Computed values

## Al1 As4 B1 In2 in Amm2, orthorhombic, at 1 GPa
r2SCAN+D3(BJ) results
volume: 22 Å³/atom

## Al4 B1 Sb5 in R3m, rhombohedral
rev-vdW-DF2 results
volume: 28 Å³/atom

## Cd3 Hg3 Se2 Te4 in Cm, monoclinic
Stillinger-Weber (force field) results
volume: 32 Å³/atom

## HfPdCu4 in F-43m
r2SCAN results
volume: 13 Å³/atom